Computed values

Compound  Symmetry  Case  Method  Remark  Result
zinc-blende GaBi  F-43m  at 4 GPa  rSCAN  doubtful  N(E) within ~0.2 eV of E_F 0.042 states/eV per atom
Ga3InN3As  #156  -  r2SCAN+D3(BJ)  doubtful: the k-mesh, or the interpolation on it, may be too coarse  N(E) within ~0.2 eV of E_F 0.089 states/eV per atom
NiAs-type SnIr  #194  -  PBEsol  -  N(E) within ~0.2 eV of E_F 0.390 states/eV per atom; mean carrier speed at the Fermi energy 7.811 10⁵ m/s
InAg2Au  #225  12 GPa  PBE+D3(BJ)  -  N(E) within ~0.2 eV of E_F 0.254 states/eV per atom; mean carrier speed at the Fermi energy 13.89 10⁵ m/s
Pb2CGe  #160  -  PBE  -  N(E) within ~0.2 eV of E_F 0.406 states/eV per atom; mean carrier speed at the Fermi energy 8.604 10⁵ m/s
SnGeS2Te2  #6  1.5 GPa  rVV10  -  N(E) within ~0.2 eV of E_F 0.415 states/eV per atom
Al2FeB6  #166  -  LDA  -  N(E) within ~0.2 eV of E_F 0.182 states/eV per atom; spin polarization near the Fermi level 58.08 %; largest local magnetic moment (spin contribution) 1.713 μ_B
Pb3ZnTaP4  P-43m  at 8 GPa  WC  -  N(E) within ~0.2 eV of E_F 0.483 states/eV per atom
W3V2  #12  +3.6% uniaxial strain parallel to [001]  LAK  -  N(E) within ~0.2 eV of E_F 0.601 states/eV per atom
PtIrMo4Nb2  #6  +1.6% uniaxial strain parallel to [010]  PBEsol  -  N(E) within ~0.2 eV of E_F 1.137 states/eV per atom
CuBiTe2  R-3m  -  TPSS  -  N(E) within ~0.2 eV of E_F 0.307 states/eV per atom; mean carrier speed at the Fermi energy 5.957 10⁵ m/s
A-type Sm2O3  -  in the Nd2O3 lattice  LDA  -  N(E) within ~0.2 eV of E_F 3.256 states/eV per atom; spin polarization near the Fermi level 100 %; largest local magnetic moment (spin contribution) 5.080 μ_B
Sn2Ni3Sb2  #12  (100) biaxial strain, ε = -1%  PBE  -  N(E) within ~0.2 eV of E_F 0.422 states/eV per atom
Tl  P63/mmc  -  WC  -  N(E) within ~0.2 eV of E_F 0.409 states/eV per atom
TiHfN  #65  -1.5% uniaxial strain parallel to [100]  r2SCAN  -  N(E) within ~0.2 eV of E_F 0.427 states/eV per atom; strain energy E_s 3.433 meV/atom; σ_uniaxial (tensile > 0) -5.316 GPa
PdSe  P63mc  -  r2SCAN  -  N(E) within ~0.2 eV of E_F 0.854 states/eV per atom; mean carrier speed at the Fermi energy 4.770 10⁵ m/s; energy difference ΔE with respect to the P42/m phase 275.3 meV/atom
HgCdSeTe  R3m  -  LDA  -  N(E) within ~0.2 eV of E_F 0.521 states/eV per atom; mean carrier speed at the Fermi energy 5.429 10⁵ m/s
B19 IrW  -  sheared by +3.38% between the [001] and [010] axes  r2SCAN  -  N(E) within ~0.2 eV of E_F 0.593 states/eV per atom; mean carrier speed at the Fermi energy 5.902 10⁵ m/s; strain energy E_s 8.669 meV/atom; shear stress 5.467 GPa
PdHf2  #139  -  PBE  -  N(E) within ~0.2 eV of E_F 0.643 states/eV per atom; mean carrier speed at the Fermi energy 4.539 10⁵ m/s
Cr4CN3  #221  7.5 GPa  PBEsol  -  N(E) within ~0.2 eV of E_F 0.795 states/eV per atom; spin polarization near the Fermi level 27.57 %; VRH shear modulus G 141.1 GPa; Young's modulus E in the Hill approximation 370.9 GPa; elastic tensor component C11 656.8 GPa; elastic tensor component C12 170.5 GPa
Nb3IrSi4  Pm  -  LDA  -  N(E) within ~0.2 eV of E_F 0.549 states/eV per atom
RuPd3Pt2Si3  #6  -2.25% uniaxial strain parallel to [100]  vdW-DF  -  N(E) within ~0.2 eV of E_F 0.394 states/eV per atom
Si4C3Ge  #156  -  LDA  -  N(E) within ~0.2 eV of E_F 0.221 states/eV per atom
Zn2Ni2PAs  #99  -  PBEsol  -  N(E) within ~0.2 eV of E_F 0.427 states/eV per atom
TaZrPb2O6  #123  12 GPa  LAK  -  N(E) within ~0.2 eV of E_F 0.429 states/eV per atom
Cu2SnGeO4  Cm  -  rev-vdW-DF2  -  N(E) within ~0.2 eV of E_F 0.335 states/eV per atom
CoBiS3  #99  -2% uniaxial strain parallel to [001]  r2SCAN  -  N(E) within ~0.2 eV of E_F 0.777 states/eV per atom
ThB6  #221  (001) biaxial strain, ε = +0.8%  optB86b-vdW  -  N(E) within ~0.2 eV of E_F 0.235 states/eV per atom
Hf3P2S3  #189  +2.4% uniaxial strain parallel to [11-20]  PBE  -  N(E) within ~0.2 eV of E_F 0.141 states/eV per atom
Ti3HfSi2Ge2  #6  -  LDA  -  N(E) within ~0.2 eV of E_F 0.280 states/eV per atom
Co3Fe  #221  -  PBEsol  -  N(E) within ~0.2 eV of E_F 1.109 states/eV per atom; spin polarization near the Fermi level -52.34 %; VRH shear modulus G 99.25 GPa; Young's modulus E in the Hill approximation 259.4 GPa; elastic tensor component C11 293.9 GPa; elastic tensor component C12 188.1 GPa
Li3Os4Si3  #12  -  optB86b-vdW  doubtful: the average over energy may be far from the value at the Fermi level itself, and can even change the other way  N(E) within ~0.2 eV of E_F 0.549 states/eV per atom